First-principles data

With DFT-r2SCAN, we obtain for AlZr4N3 (space group P63/mmc) an interband ε2 (3 eV) of 8.1 and an interband ε2 (5 eV) of 6.0.